compound	symmetry	method	result
YRe2GeC	Cmcm	PBE	crystallographic density Dx 11.16 g/cm3; mean NN distance 2.219 Å; a 4.008 Å; unit-cell parameter b 10.90 Å; cell parameter along the c axis 7.441 Å; mean bond length at the Ge site for 6-fold coordination 2.536 Å
LaAlFe2O6	R32	PBEsol	crystallographic density Dx 5.951 g/cm3; mean NN distance 1.895 Å; a 5.200 Å; cell parameter along the c axis 13.35 Å; mean bond length at the La site for 9-fold coordination 2.630 Å; mean bond length at the Al site for 9-fold coordination 2.407 Å
Mg3PbO4	I4mm	PBE+D3(BJ)	crystallographic density Dx 4.354 g/cm3; mean NN distance 2.035 Å; a 5.634 Å; cell parameter along the c axis 8.267 Å; mean bond length at the Mg site for 4-fold coordination 2.003 Å
InGaAl2S6	Cm	PBEsol	crystallographic density Dx 3.586 g/cm3; mean NN distance 2.320 Å; a 15.67 Å; unit-cell parameter b 3.684 Å; cell parameter along the c axis 7.092 Å; β (conventional cell) 103.0 deg